Simulation summary

Crystal  Space group  System  Functional  Remark  Result
Ti4C3Sb  R-3m  -  r2SCAN  -  density of states within about 0.2 eV of the Fermi level 0.655 states/eV per atom
Mg4NaBa3  P4/mmm  -  HSE12s  -  density of states within about 0.2 eV of the Fermi level 0.727 states/eV per atom
TiSrH4  R-3m  -  HISS  -  density of states within about 0.2 eV of the Fermi level 0.182 states/eV per atom; shear modulus (Hill average) 45.90 GPa; Young's modulus (Hill average) 114.6 GPa; elastic constant C11 118.5 GPa; elastic constant C12 49.67 GPa; elastic constant C13 41.26 GPa
IrSi  P21/c  -1.2% isotropic strain within the (001) plane  r2SCAN  -  density of states within about 0.2 eV of the Fermi level 0.102 states/eV per atom; energy relative to the unstrained cell 5.016 meV/atom; mean in-plane stress, positive in tension -4.881 GPa
LiIrPb2O6  R3  -  PBEsol  -  density of states within about 0.2 eV of the Fermi level 0.425 states/eV per atom; shear modulus (Hill average) 31.67 GPa; Young's modulus (Hill average) 81.55 GPa; elastic constant C11 158.3 GPa; elastic constant C12 75.01 GPa; elastic constant C13 36.24 GPa
GaIr4Sc5  P4/mmm  -  r2SCAN  doubtful  density of states within about 0.2 eV of the Fermi level 0.264 states/eV per atom
Cu5NiRh4  P3m1  +1% isotropic strain within the (0001) plane  PBEsol  doubtful  density of states within about 0.2 eV of the Fermi level 1.085 states/eV per atom
IrLa2Ba  R-3m  -  TM  -  density of states within about 0.2 eV of the Fermi level 0.950 states/eV per atom
Co5Nb3Ti2  P4/mmm  using the Ti2Nb3Ru5 cell parameters  PBEsol  -  density of states within about 0.2 eV of the Fermi level 1.197 states/eV per atom; spin polarisation near the Fermi level 11.38 %; elastic constant C11 -759.4 GPa; elastic constant C12 -852.5 GPa; elastic constant C13 851.4 GPa; elastic constant C33 -410.8 GPa
Al6CuPtRu  P4mm  -  r2SCAN  -  density of states within about 0.2 eV of the Fermi level 0.367 states/eV per atom
In4NPAs2  P3m1  -  r2SCAN+D3(BJ)  -  density of states within about 0.2 eV of the Fermi level 0.080 states/eV per atom
Zn2CuLaSi  Imm2  using the LaAuZn2Si cell parameters  PBEsol  -  density of states within about 0.2 eV of the Fermi level 0.388 states/eV per atom